orthorhombic BeZnS<sub>2</sub> (space group Pmc2<sub>1</sub>), (010) surface, t<sub>film</sub> = 6.3 Å | LDA | electron affinity χ 3.3 eV
Li2TaO3 (space group C2/m), (010) surface, 4.4 Å film | WC | electron affinity χ 2.8 eV
orthorhombic silicon monosulfide (SiS) (space group Cmc2<sub>1</sub>), two-dimensional (2D) nanosheet, 1L nanosheet | HSE06+D3 | electron affinity χ 4.4 eV
orthorhombic InAl<sub>4</sub>P<sub>2</sub>As<sub>3</sub> (space group Imm2), (100) surface, t<sub>film</sub> = 4.0 Å | MS2 | electron affinity χ 3.5 eV
tetragonal Cu<sub>2</sub>AlBS<sub>4</sub> (space group I-4), (100) surface, t<sub>film</sub> = 5.1 Å | LDA (remark: doubtful: the cells may differ in a second way, such as a distortion that only some of them made, so their differences needn't come from the stated change) | electron affinity χ 4.0 eV
Ge (space group P43212), (100) surface, 14.8 Å film, hydrogen-capped | HSE06 | electron affinity χ 3.6 eV
monoclinic Cd<sub>4</sub>ZnTe<sub>5</sub> (space group Cm), (010) surface, t<sub>film</sub> = 4.5 Å | r2SCAN | electron affinity χ 3.2 eV
tetragonal BaCaPb (space group P4/nmm), (100) surface, t<sub>film</sub> = 10.5 Å | r2SCAN | electron affinity χ 2.3 eV
orthorhombic antiperovskite Sr<sub>3</sub>SiO, (100) surface, t<sub>film</sub> = 7.1 Å | PBEsol | electron affinity χ 1.8 eV
WMoS4, neutral S-on-W antisite in a sheet, 24-atom cell | HSEsol | electron affinity χ 5.2 eV
In5Cl3I2 (space group C2/m), (010) surface, 4.8 Å film | PBEsol | electron affinity χ 2.7 eV
triclinic Y<sub>6</sub>NiBr<sub>10</sub> (space group P-1), (010) surface, t<sub>film</sub> = 8.1 Å | r2SCAN | electron affinity χ 3.2 eV
monoclinic SiGe (space group Cm), (010) surface, H-terminated 7.9 Å slab | PBEsol | electron affinity χ 3.5 eV
HfSn<sub>2</sub>S<sub>2</sub>Se<sub>4</sub>, point defect V<sub>Se</sub><sup>0</sup> (next to 2 Hf and 1 Sn) in a sheet, cell size N<sub>atoms</sub> = 27 | SCAN+rVV10 | electron affinity χ 5.3 eV
trigonal SrBeAsH (space group P3m1), (11-20) surface, t<sub>film</sub> = 5.9 Å | LDA | electron affinity χ 3.3 eV
trigonal InAl<sub>3</sub>P<sub>2</sub>Sb<sub>2</sub> (space group P3m1), (11-20) surface, t<sub>film</sub> = 10.4 Å | SCAN+rVV10 | electron affinity χ 3.9 eV